{"compound": "AlN(10-10), with one NH2 on each top Al and one H on each top N", "system": "C atom (bonded to 3 H and In; one of 3 alike) of intact adsorbed InMe3, coverage 1.08 per nm²", "method": "PBEsol ΔSCF on r²SCAN+rVV10 geometries", "remark": "not checked against measurements", "ΔE_B(C 1s) relative to gas-phase TMIn (C bound to 3 H and In) [eV]": -1.92}
{"compound": "product complex of the gas-phase protolysis Ir(acac)(CO)2 + HBr → IrBr(CO)2 + Hacac", "system": "singlet; Hacac: acetylacetone (enol), acac: acetylacetonate", "method": "PBE0-D3(BJ)//ωB97X-D3(BJ)", "remark": "not checked against measurements", "enthalpy relative to the separated reactants at 298 K [kJ mol⁻¹]": -62.9}
{"compound": "reaction Ru(CH2CHCHCH2)(PhEt)* → Ru(CH2CHCHCH2)* + PhEt* on Ru(0001) precovered with 1.3 PhEt per nm²", "system": "1.59 nm² cell, PhEt: ethylbenzene", "method": "rev-vdW-DF2", "remark": "this method missed its lab check on clean surfaces' barriers; an adsorbate's ring lies on the surface, and has nearly left its metal; an earlier saddle may be higher", "forward activation barrier from the adsorbed reactant [eV]": 0.10}
{"compound": "adsorbed Ru monomer on ML 1T-PtSe2", "method": "transition-state theory on HSE06//r²SCAN+rVV10", "remark": "the same calculation in r2SCAN+rVV10 missed its lab check on barriers; may depend on the cell and k-mesh; the prefactor is assumed, and may be tenfold off", "per-path rate constant for hopping in the lowest-barrier direction at 25 °C [s⁻¹]": 1.0, "per-path rate constant for hopping in the lowest-barrier direction at 100 °C [s⁻¹]": 480, "per-path rate constant for hopping in the lowest-barrier direction at 250 °C [s⁻¹]": 570000, "per-path rate constant for hopping in the lowest-barrier direction at 400 °C [s⁻¹]": 3.1e+07}
{"compound": "hexagonal lanthanum oxide", "space_group": "P-3m1", "system": "Ni dopant on a La site, overall spin moment 6 μB when the defect charge is +3, 5 μB when it is +2", "method": "HISS", "remark": "the same atoms are lower as another defect; the spin is unsure; the host also self-traps holes; such values missed their lab check", "E_abs for hole photoemission to the valence band from q = +3 (vertical) [eV]": 2.24}
{"compound": "fluorinated anatase TiO2(101) (10.3 F nm⁻²)", "system": "reaction Ti* + 4 F* + 2 H2(g) → Ti vacancy + TiH2F2(g) + 2 HF(g) at a top Ti atom (originally bonded to 4 O and 2 F), 1.16 nm² surface cell", "method": "ωB97M-V//r²SCAN+rVV10", "remark": "r2SCAN+rVV10 missed its lab check on which materials etch", "overall reaction energy per atom removed [eV]": 7.44}
{"compound": "Sb interstitial in a-MoN", "system": "starting positions at the largest voids, after relaxation, mean over sites", "method": "RPBE on r²SCAN geometries", "remark": "the same calculation in r2SCAN missed its lab check; a learned potential made the glass; some hops end in hardly any well; single hops understate the barrier to diffusion", "migration barrier of the lowest-energy single hop, relative to its starting site [eV]": 2.13}
{"compound": "reaction AlH(iPr-amd)* → AlH* + iPr-amd* on Al-terminated Ni2Al3(10-11)", "system": "iPr-amd: N,N'-diisopropylacetamidinate", "method": "rev-vdW-DF2", "transition-state Al–N bond length for the bond being broken [Å]": 2.22, "magnitude of the imaginary vibrational wavenumber at the saddle point, slab kept rigid [cm-1]": 21, "net Bader charge of the adsorbate at the transition state [e]": -1.33, "ZPE correction to the forward barrier [eV]": 0.03}
{"compound": "α-cristobalite SiO2(101) with 4.9 single silanols per nm²", "system": "Sb atom (in BrHOSb; bonded to O and Br, and to O of the surface) of the adsorbed product of the step O-SbBr2* + H2O → O-SbBr(OH)* + HBr (earlier: SbBr3 binds at O-H and loses Br as HBr), coverage 0.61 per nm²", "method": "r²SCAN+rVV10", "remark": "the product may have lower forms", "internuclear distance of the antimony-oxygen bond [Å]": 1.94, "internuclear distance of the antimony-bromine bond [Å]": 2.55, "r(Sb_ads–O_surf) [Å]": 1.93, "perpendicular height above the outermost heavy atom of the adsorbate-free substrate [Å]": 1.5}
{"compound": "monoclinic hafnium oxide", "system": "complex formed by a Si dopant on a Hf site and a W dopant on a Hf site, charge 0, C1 symmetry, local vibrational mode: the 2nd highest of 2, mainly a stretch of O-Si", "method": "HSE06 at r²SCAN's lattice", "remark": "its lab check passed, but had no case like this; may lie within the host's longitudinal optical band", "harmonic frequency [cm-1]": 866}
{"compound": "amorphous In-Zn mixed oxide with a molar In-to-Zn ratio of 1:3", "system": "O atom (of a hydroxyl; neighbours Zn at 1.94 Å (which has 4 O), In at 2.07 Å (6 O); H at 1.001 Å; 1.0 Å from the defect) at interstitial H (charge +1; as a hydroxyl; nearest metals Zn at 2.4 Å, Zn at 2.5 Å, In at 2.6 Å, In at 2.9 Å and Zn at 2.9 Å)", "method": "HSE06 on r²SCAN geometries", "remark": "such values missed their lab check; a learned potential made the glass; includes a lasting rearrangement of the glass", "nuclear quadrupole coupling constant C_Q of ¹⁷O [MHz]": -4.95, "electric-field-gradient (EFG) asymmetry η": 0.86}
{"compound": "activated complex in the gas-phase protolytic reaction between SiHI(CH3)2 and HI that yields SiHI2CH3 and CH4", "system": "on the singlet surface", "method": "ωB97X-D3(BJ)", "interatomic distance R(Si-C) of the cleaving bond [Å]": 2.13, "Si–C Mayer BO (bond being broken)": 0.59, "interatomic distance R(H-I) of the cleaving bond [Å]": 2.17, "H–I Mayer BO (bond being broken)": 0.32, "length of the developing silicon–iodine bond [Å]": 2.99, "Mayer bond order of the forming Si-I bond": 0.46}
{"compound": "amorphous In-Ga-Zn-O (In:Ga:Zn = 1:2:1)", "system": "O atom (bonded to 1 In, 1 Ga and 2 Zn; 3.76 Å from the defect) at an O vacancy holding one H (charge +1; as H on metal; the missing O was bonded to 1 In and 2 Zn; nearest metals Zn at 1.9 Å, In at 1.9 Å, Zn at 1.9 Å, Ga at 3.5 Å and Ga at 3.7 Å)", "method": "r²SCAN", "remark": "such values missed their lab check; a learned potential made the glass; includes a lasting rearrangement of the glass; the sign means little, as η is near 1", "nuclear quadrupole coupling constant C_Q of ¹⁷O [MHz]": -1.11, "electric-field-gradient (EFG) asymmetry η": 0.95}
{"compound": "cubic iridium", "space_group": "Fm-3m", "system": "atomic nitrogen adsorbed on the (111) surface, unreconstructed (332) vicinal face with 12.5 Å terraces, close-packed B ledges (triangular microfacets) decorated with one nitrogen atom per 8.1 Å, each attached to 2 Ir of the ledge's top edge", "method": "PBEsol", "remark": "not checked against measurements", "E − E(most stable terrace site) [eV]": -0.38}
{"compound": "amorphous Ga-Zn mixed oxide with a molar Ga-to-Zn ratio of 1:2", "system": "H that isn't a hydroxyl's at an O vacancy holding one H (charge 0; with one electron trapped on metals)", "method": "r²SCAN", "remark": "not checked against measurements; a learned potential made the glass; such forms are almost never the stable ones; some sites may ionize in a larger cell; some sites aren't minima in HSE06", "mean isotropic hyperfine coupling constant of ¹H over the 7 sites bonded to 2 Zn [MHz]": 104}
{"compound": "beta-Si3N4", "space_group": "P63/m", "system": "B on Si's site next to Mg on Si's site, in its lowest form at each charge", "method": "r²SCAN", "remark": "the pair may not be bound; not checked against measurements", "lowest eigenvalue of the elastic dipole tensor in charge state -3, with the Fermi level at the VBM (positive for lattice expansion) [eV]": 1.6, "middle eigenvalue of the elastic dipole tensor, charge state -3, E_F at the valence band maximum (positive for lattice expansion) [eV]": 9.2, "largest elastic dipole eigenvalue at charge -3, Fermi energy at the valence-band maximum (positive if the lattice expands) [eV]": 9.7}
{"compound": "(2×1)-reconstructed Si0.5Ge0.5(100) surface with each dimer atom terminated by one hydrogen atom", "system": "etch step (*Ge)2(*SiH)Ge• + SF6(g) → (*Ge)2(*SiH)GeF + SF5(g) (the dangling bond taking F from SF6), 1.22 nm² surface cell", "method": "HSE06-D3(BJ)//r²SCAN+rVV10", "remark": "not checked against measurements; one random arrangement of the alloy", "binding energy of the reactant to the surface (negative if bound) [eV]": -0.25, "ΣE(isolated products) − ΣE(isolated reactants) [eV]": -0.44, "ΔE (separated reactants → adsorbed products) [eV]": -0.74, "desorption energy of the gas-phase product [eV]": 0.30}
{"compound": "β-Ga2O3(010) slab with a fluorinated surface holding 11.6 F per nm²", "system": "ligand transfer F* + B(NMe2)3 → NMe2* + BF(NMe2)2, which hands NMe2 to a top Ga atom (originally bonded to 3 F and 2 O), 1.37 nm² surface cell", "method": "HSE06-D3(BJ)//r²SCAN+rVV10", "remark": "r2SCAN+rVV10 missed its lab check on barriers; a lower path may exist; a more strongly bound state lies off this path; the surface is metastable, as it has a lower form", "effective barrier including desorption, defined as the largest rise from any state to a later state [eV]": 0.83}
{"compound": "tin in place of an tantalum atom in amorphous TaB2", "system": "avg. over sites", "method": "r²SCAN", "remark": "not checked against measurements; a learned potential made the glass; some hops end in hardly any well; only 2 sites gave a value; sites were chosen for an easy hop of the host's atom", "E_m into a neighbouring V_Ta [eV]": 0.91, "activation energy of the vacancy hop relative to that of Ta itself (difference in barriers minus vacancy binding) [eV]": -2.10}
{"compound": "α-quartz germanium dioxide", "system": "diffusion of interstitial Cl, path: the lowest for long-range travel along one line, charge +1", "method": "PBEsol", "remark": "not checked against measurements", "migration energy barrier [eV]": 0.97, "migration volume (positive if pressure raises the barrier) [Å^3]": 9.6, "rate of change of the diffusion barrier with equibiaxial tensile strain in the (001) plane [meV/%]": -40, "smallest signed change in migration barrier per unit tensile strain over all orientations, uniaxial stress along [100] [meV/%]": -47, "largest (most positive) strain coefficient of the migration energy among orientations, under uniaxial tension along [100] [meV/%]": 9}
{"compound": "GaN(10-10) passivated with one NH2 group on every outermost Ga and one H atom on every outermost N", "system": "band of the bend of NH bonded to three Ga (the higher in wavenumber of 2 such; one mode per cell) at the reacting site before the step N-H* + HfCl4 → N-HfCl3* + HCl, cell area 1.0 nm²", "method": "PBEsol", "remark": "not checked against measurements", "integrated IR absorption intensity per cell, polarised along the surface normal [km/mol]": 0.0}
{"compound": "the reaction AlFI* → AlI* + F* on Al-terminated D023-ZrAl3(110)", "method": "rev-vdW-DF2", "transition-state Al–F bond length for the bond being broken [Å]": 3.45, "magnitude of the imaginary vibrational wavenumber at the saddle point, slab kept rigid [cm-1]": 59, "net Bader charge of the adsorbate at the transition state [e]": -1.15, "ZPE correction to the forward barrier [eV]": -0.02}
{"compound": "Mn diffusion along the Σ3 (111)[1-10] symmetric tilt grain boundary in bcc Mo", "method": "PBEsol", "remark": "the same calculation in r2SCAN missed its lab check", "energy barrier for migration along [1-10] of the pair formed by Mn on a Mo site and a Mo vacancy [eV]": 1.98, "energy barrier for migration along [11-2] of the pair formed by Mn on a Mo site and a Mo vacancy [eV]": 1.99, "E_m(Mn_i) along [1-10], interstitial or interstitialcy [eV]": 2.38, "E_m(Mn_i) along [11-2], interstitial or interstitialcy [eV]": 2.38}
{"compound": "amorphous In-Ga-Zn-O (In:Ga:Zn = 1:3:6)", "system": "Ga atom (bonded to 4 O; 3.74 Å from the defect) at an O vacancy (charge +2; the missing O was bonded to 2 Ga and 1 Zn; nearest metals Ga at 2.0 Å, Zn at 2.5 Å, Zn at 3.1 Å, Ga at 3.2 Å and Zn at 3.4 Å)", "method": "r²SCAN", "remark": "not checked against measurements; a learned potential made the glass; includes a lasting rearrangement of the glass; without the cell's charged background, about 0.2 eV higher per unit of positive charge; with the core hole its sign may differ", "Ga 1s binding energy shift without final-state effects, relative to the Ga average in the defect-free film [eV]": 0.22, "initial-state ΔBE(Ga 1s) vs. the same atom without the defect [eV]": 0.21}
{"compound": "4H-silicon carbide", "space_group": "P6_3mc", "system": "complex formed by a Mg dopant on a Si site and a Ti dopant on a Si site, 4H polytype, charge 0, spin 1, on the quasi-cubic site of Si and the quasi-cubic site of Si, about C1 symmetry, nucleus: Ti with 4 C at 1.91 to 2.03 Å, part of the defect, 4.98 Å from the atom with the most spin", "method": "DD-PBE0 on HSE06 geometries", "remark": "transition-metal guests' couplings missed their lab check; the ground state is unsure; much of the isotropic part may be the PAW potential's error; the orbital term is left out, and may be large", "isotropic part of the ⁴⁷Ti hyperfine tensor [MHz]": 0.60}
{"compound": "isolated slab with 3 metal-atom layers built from bulk P21/c ZrO2 in the (-111) orientation", "system": "H2O coverage of 4 per 44 Å² on each side", "method": "one-shot HSE06 on r²SCAN+rVV10 orbitals and geometries", "remark": "not checked against measurements; some molecules are loosely bound and turn easily; sensitive to the arrangement of H", "ionization energy shift with respect to the bare film (referenced to the bulk band edge, average of both faces) [eV]": -1.54}
{"compound": "IrAl", "space_group": "Pm-3m", "system": "Y migration by the vacancy mechanism, on Ir's site, paired with a vacancy of Ir", "method": "r²SCAN", "remark": "not checked against measurements; the ideal crystal is unstable in this method; may not be converged with the cell's size", "vacancy–solute binding energy, positive for attraction [eV]": 0.45}
{"compound": "clean GaAs(110) surface", "system": "reaction CCl4(g) → CCl3* + Cl* (dissociative adsorption; CCl3 goes to the As atom and Cl to the Ga atom) at two bonded surface atoms (bare Ga and bare As), 1.35 nm² surface cell", "method": "transition-state theory on HSE06-D3(BJ)//r²SCAN+rVV10", "remark": "r2SCAN+rVV10 missed its lab check on barriers", "log10 of the reaction rate per free site in s⁻¹ from the gas at 1 Torr and 400 °C": 0.9, "log10 of the reaction rate per free site in s⁻¹ from the gas at 1 Torr and 550 °C": 1.3, "log10 of the reaction rate per free site in s⁻¹ from the gas at 1 Torr and 700 °C": 1.6, "log10 of the rate coefficient in s⁻¹ for crossing the barrier out of the adsorbed state at 400 °C": 7.6, "log10 of the rate coefficient in s⁻¹ for crossing the barrier out of the adsorbed state at 550 °C": 8.6, "log10 of the rate coefficient in s⁻¹ for crossing the barrier out of the adsorbed state at 700 °C": 9.3}
{"compound": "single He atom on free-standing single-layer 1H-MoTe2 with a monovacancy in the upper Te plane", "method": "rev-vdW-DF2 on r²SCAN+rVV10 geometries", "remark": "r2SCAN+rVV10 missed its lab check on the few such cases measured", "physisorption adsorption energy at the upper-surface minimum, negative if favorable [eV]": -0.028}
{"compound": "Si(111), with one H on each top Si atom, then modified (H replaced by Br: 5.2 per nm²)", "system": "recoil ejection of SiBr from the surface, kick along the outward normal to the group SiBr as a whole, which has 3 Si-Si bonds to the surface and whose Si lies 2.23 Å below the highest atom, 1.15 nm² cell at 0 K, one trajectory after a recoil of 16.42 eV, the departing fragment being the kicked atoms with any ligands that hung on them, less any that have broken away", "method": "r²SCAN molecular dynamics", "spin moment integrated in the departing fragment's atomic spheres at 82.49 fs [μ_B]": 0.09, "spin moment integrated in the departing fragment's atomic spheres at 95.69 fs [μ_B]": 0.02}
{"compound": "slab of Pca2_1 Hf0.5Zr0.5O2(111) in contact on both sides with the (111) surface of short-circuited platinum electrodes", "system": "6 cation planes thick, ordered alloy, fcc Pt strained to fit the film, abrupt single-domain model, polarization counted from cubic fluorite, with 1 O removed for each outermost cation at its top interface, polarized toward the top interface", "method": "PBEsol on r²SCAN+rVV10 geometries", "remark": "not checked against measurements; an electrode reconstructed; the film became polar in the plane at an interface", "electric field in the film perpendicular to the interfaces (positive in the polarisation direction) [MV/cm]": -5.9}
{"compound": "HfF4 (100) surface", "system": "ligand transfer F* + SiCl3(CH3) → Cl* + SiFCl2(CH3), which hands Cl to a top Hf atom (originally bonded to 6 F), 1.52 nm² surface cell", "method": "rev-vdW-DF2//r²SCAN+rVV10", "remark": "r2SCAN+rVV10 missed its lab check on barriers", "activation energy E_a, referenced to the adsorbed state [eV]": 0.80, "transition-state energy vs. reactants at infinite separation [eV]": 0.26, "barrier for the reverse step, starting from the adsorbed products [eV]": 0.78}